DFT results

Q: What does DFT-r2SCAN give for a Zn atom (bonded to 4 O; 2.95 Å from the defect) at interstitial H (charge -1; as a hydroxyl; nearest metals In at 2.3 Å, Ga at 2.5 Å, In at 2.5 Å, Ga at 2.8 Å and Zn at 3.0 Å) in amorphous InGaZnO4 generated with a cooling rate of 3 K/ps (remark: not checked against measurements; a learned potential made the glass; metals trap two of the electrons, and in HSE06 such forms are almost never as stable as charge +1; without the cell's charged background, about 0.2 eV higher per unit of positive charge; with the core hole its sign may differ)?
A: The initial-state contribution to the Zn 1s binding energy shift from the average over Zn atoms in the defect-free film is 0.29 eV and the Zn 1s BE shift (initial state only, same atom, defective minus pristine) is 0.01 eV.